First-principles data

InBN2 [I-42d] | LDA | calculated minimum vertical band gap 2.053 eV